Compound; Symmetry; System; Method; Remark; Result
cubic diamond (C); -; substitutional magnesium neighboring the carbon self-interstitial (Mg_C–C_i), energetically preferred configuration in each charge state; HSE06; -; "transition level above valence band (-1/-2) 4.45 eV; pressure coefficient of the transition level's height above the valence band (-1/-2) 2 meV/GPa; pressure coefficient of the transition level's depth below the conduction band (-1/-2) 3 meV/GPa"
amorphous Al2O3 between TaN(001) electrodes; -; "Al atom (bonded to 5 O at 1.84 to 2.15 Å and 1 N at 2.00 Å; 1.9 Å into the amorphous Al2O3 from the electrode's outer plane) in a stack"; r2SCAN; "one small model of the interface; the stack has a lower, rebuilt form"; "Bader charge of Al (ground state) 2.58 e; gain of electrons on the atom with a core hole (in the bands within about 1 eV of the Fermi level) 0.02"
Cu2Al3; P-3m1; free-standing (11-20) slab, 0.82 nm thick,, thickness of 4 atomic planes; PBEsol on rescaled r2SCAN geometries; this method missed its lab check on elements' work functions; work function 4.56 eV
zinc-blende InP; -; carbon on the phosphorus site (C_P), net charge -1 e; r2SCAN + T-matrix; "not checked against measurements; the defect's scattering is probably a little low; a charged defect's resonance can depend on the cell's size"; lowest resonant phonon-scattering frequency (sharp or broad, from the scattering phase shifts) 3.0 THz
third transition state in the aqueous cleavage of the Si-N bond of Si(NH2)F2-N(SiH3)2 (a cluster model of silicon nitride) by two HF; -; "3 further explicit waters, etchant at 1 mol/L, its parts already together, associative path; at this point: 2 H transfers"; ωB97M-V/SMD//B3LYP-D4; -; "Si-N Wiberg bond order (bond to the leaving group) 0.52; intrinsic atomic orbital charge on the central Si 1.92 e; intrinsic atomic orbital charge on the leaving N -1.26 e"
InGaZnO4; P2/m; aluminum on the zinc site neighboring lithium on the zinc site (Al_Zn–Li_Zn), Ga and Zn ordered in rows, charge +1, spin 1/2, about C1 symmetry, nucleus: Al with 5 O at 1.80 to 2.09 Å, part of the defect, 4.14 Å from the atom with the most spin; r2SCAN on HSE06 geometries; -; "quadrupole coupling eQVzz/h of ²⁷Al 4.21 MHz; net spin on the atom (in its Voronoi cell) 0.000 electrons"
zinc-blende ZnTe; -; diffusion of interstitial oxygen, path: the lowest for long-range travel, charge -2; r2SCAN; not checked against measurements; "lowest principal value of the saddle's elastic dipole less the ground state's orientation average (positive if it expands the crystal) -10.8 eV; middle principal value of the saddle's elastic dipole less the ground state's orientation average (positive if it expands the crystal) -6.9 eV; highest principal value of the saddle's elastic dipole less the ground state's orientation average (positive if it expands the crystal) 5.4 eV"
amorphous oxide of In and Zn in the atomic ratio 5:1; -; "O atom (bonded to 4 In; 2.99 Å from the defect) (the lower in coupling of 2 such) at an O vacancy with one H 2.8 Å away (charge -1; as H on metal; the missing O was bonded to 2 In and 1 Zn; the metals nearest to the vacant site are In at 1.8 Å, Zn at 1.9 Å, In at 2.5 Å, Zn at 2.7 Å and In at 3.6 Å)"; HSE06 on r2SCAN geometries; "such values missed their lab check; a learned potential made the glass; it may ionize in a larger cell; metals trap two of the electrons, and in HSE06 such forms are almost never as stable as charge +1"; quadrupole coupling C_Q of ¹⁷O -1.92 MHz
reaction between surface-bound MoBr2 and one hydrogen adatom that leaves MoBr and HBr adsorbed on the Si-terminated (10-11) face of hexagonal MoSi2; -; -; harmonic transition-state theory on RPBE//rev-vdW-DF2; -; "log10 of the forward rate constant in s⁻¹ (200 °C, per site at unit coverages) 1.7; log10 of the forward rate constant in s⁻¹ (300 °C, per site at unit coverages) 3.7; log10 of the forward rate constant in s⁻¹ (400 °C, per site at unit coverages) 5.2; log10 of the backward rate constant in s⁻¹ (300 °C, per site at unit coverages) 11.0"
beryllium-doped InAlP2 (P-4m2) containing 3.4×10²⁰ cm⁻³ of substitutional Be_In (3.12% of that sublattice); -; ordered alloy phase, periodic dopants in the neutral charge state, undoped r2SCAN lattice vectors, spin-orbit effects omitted; r2SCAN; not checked against measurements; number of free holes per dopant 1
fluorinated monoclinic ZrO2(001), with 7.5 bridging F per nm²; -; recoil ejection of O from the surface, kick along the outward normal to the O atom, which has 3 O-Zr bonds to the surface and lies 1.75 Å below the highest atom, 1.07 nm² cell at 0 K; RPBE on r2SCAN geometries; not checked against measurements; frozen-atom removal energy (to take neutral O far away with every atom frozen) 8.91 eV
amorphous In-Ga-Zn-O (In:Ga:Zn = 1:2:1); -; O atom (neighbours Ga at 1.83 Å (which has 4 O), Ga at 1.86 Å (4 O), In at 2.14 Å (6 O)), pristine, quenched model 6; LAK ΔSCF on r2SCAN geometries; "not checked against measurements; a learned potential made the glass"; core-level O 1s binding-energy shift (relative to its element's mean in the defect-free film) -0.09 eV
zinc-doped InAlP2 (P-4m2) containing 6.8×10²⁰ cm⁻³ of substitutional Zn_In (6.25% of that sublattice); -; ordered alloy phase, periodic dopants in the neutral charge state, undoped r2SCAN lattice vectors, spin-orbit effects omitted; HSE06 on r2SCAN geometries; not checked against measurements; "energy of the conduction valley at 0.21 of the way from Γ to Z relative to the band edge (undoped host) 0.136 eV; change on doping in the energy of the conduction valley at 0.21 of the way from Γ to Z relative to the band edge -0.010 eV; energy of the conduction valley at R relative to the band edge (undoped host) 0.327 eV; change on doping in the energy of the conduction valley at R relative to the band edge -0.011 eV"
Ge(111):Cl (one Cl atop each top-layer Ge atom) at an added Cl coverage of 1.6 per nm²; -; removal of one surface atom as GeCl2(g), lateral cell area of 1.25 nm²; rev-vdW-DF2//r2SCAN+rVV10; "not checked against measurements; a rebuilt layer, which a real surface needn't reach; an upper bound"; removal energy (at the easiest site found, with any ligands taken from the surface) 0.84 eV
Si(111) slab with a single H atom adsorbed on every top-layer atom; -; band of the bend of SiH bonded to three Si (8 modes per cell) at the reacting site after the step Si-H* + SiMe3(NMe2) → Si-SiMe3* + HNMe2, lateral cell size 1.2 nm²; r2SCAN+rVV10; the product may have lower forms; "harmonic wavenumber (intensity-weighted mean) 636 cm-1; harmonic wavenumber with D in place of H 472 cm-1"
Si–O bond cleavage in the low-k organosilicate cluster model Si(CH3)2(OH)–OSi(OH)3 by HF with H3PO4 in aqueous solution; -; associative alternative to the most favorable pathway found, 1 M etchant as a preformed complex, 3 added explicit waters; ωB97M-V/SMD//B3LYP-D4; this method missed its lab check; Gibbs energy barrier at 25 °C (largest rise from the reactants or any minimum reached first) 82.6 kJ/mol
reaction Al(EtCp)* → Al* + (EtCp)* on Al/Ru-terminated RuAl(110); -; -; r2SCAN+rVV10//rev-vdW-DF2; "this method puts whole depositions too far uphill; the slab's lower magnetic state isn't used"; reaction energy (each species adsorbed separately) -0.30 eV
CoH(PF3)4* → Co(PF3)4* + H* on the Si-terminated CoSi2(111) surface with 4.0 CH3/nm² preadsorbed; -; simulation cell of 1.49 nm² in the surface plane; rev-vdW-DF2; the saddle has no imaginary mode on a rigid slab; "Co-H distance in the transition state (breaking bond) 2.31 Å; net Bader charge on the adsorbate in the transition state -1.02 e; zero-point correction to the forward barrier -0.10 eV"
elementary step CHCHCH* + * → C2H2* + CH* on Al-terminated NiAl(100); -; -; harmonic transition-state theory on RPBE//rev-vdW-DF2; a much lower path may exist; "log10 of the forward rate constant in s⁻¹ (200 °C) -8.6; log10 of the forward rate constant in s⁻¹ (300 °C) -4.9; log10 of the forward rate constant in s⁻¹ (400 °C) -2.2; log10 of the backward rate constant in s⁻¹ (300 °C, per site at unit coverages) -3.4"
*CHCHO + *O → *CHCO + *OH on Ir(100); -; -; rev-vdW-DF2; not checked against measurements; reaction energy (each species adsorbed separately) -0.23 eV
clean Cu(111); -; "surface Cu atom (bonded to 9 Cu, and to Cl of the adsorbate; 0.1 Å above the adsorbate-free surface's top heavy atom) beside intact adsorbed CH3Cl, surface coverage 1.14 nm⁻²"; r2SCAN on r2SCAN+rVV10 geometries; -; "Bader charge of Cu (ground state) 0.09 e; Bader charge of Cu (with the core hole, counting its charge) 0.59 e"
InAl3As4; P-43m; ruthenium on the aluminum site (Ru_Al), alloy with an ordered atomic arrangement; r2SCAN; this charge state isn't settled; "distance from the Ru atom to its nearest neighbour, As (charge -1) 2.44 Å; displacement of the Ru atom from the lattice site (charge -1) 0.00 Å"
vitreous Ga2O3; -; one Ne atom; transition-state theory on PBE0-D3(BJ) on r2SCAN+rVV10 geometries; "not checked against measurements; a learned potential made the glass; uncertain by an order of magnitude or more; a real film may be far more permeable; in some cells the barrier is only a lower bound for its path, or one of the path's saddles is unconfirmed, so the barrier may be too low, or a lower path may be missing"; "log10 of the permeability in mol/(m s Pa) (dilute gas, 25 °C, median over 5 cells) -56.5; log10 of the permeability in mol/(m s Pa) (dilute gas, 200 °C, median over 5 cells) -40.9; log10 of the permeability in mol/(m s Pa) (dilute gas, 400 °C, median over 5 cells) -33.0"
clean Ag(111); -; ordered monolayer of the sulfonic acid C18H38O3S (R-SO3H → RSO3* + ½ H2, R = octadecyl), coverage 4.63 molecules nm⁻², 1 per surface cell; optB88-vdW on rev-vdW-DF2 geometries; "this kind of calculation missed its lab check; such changes were mostly too negative; noisy by about 0.05 eV"; change in work function on coating -1.07 eV